Computed values

crystal	case	theory	remark	result
bare a-Al₂O₃	HfCl4 adsorbed on a full inhibitor layer of (dimethylamino)trimethylsilane (bound by SiMe3(NMe2) → SiC4H12N* + CH3*; 0.9 per nm²), 1.11 nm² cell	r2SCAN+rVV10	one patch of a glass that a learned potential made	shortest distance from the molecule's Cl to the surface's Al 2.26 Å; shortest distance from the molecule's Hf to the surface's O 2.06 Å; height of the precursor's Hf above the undisturbed layer's top heavy atom -2.3 Å; net Bader charge of the adsorbed molecule -0.32 e
the gas-phase dissociation Mo(iPr)F5 → Mo(iPr)F4 + F	-	PBE0-D3(BJ)//ωB97X-D3(BJ)	not checked against measurements	bond dissociation energy at 0 K 3.27 eV